First-principles data

Crystal	Symmetry	Functional	EFG V_zz (Ag) [×10²¹ V/m²]	EFG asymmetry parameter η at the Ag site	EFG V_zz (Sn) [×10²¹ V/m²]	EFG asymmetry parameter η at the Sn site
Ag₂Sn₂Te₃	P2₁/c	r2SCAN+rVV10	-4.50	0.43	-6.85	0.97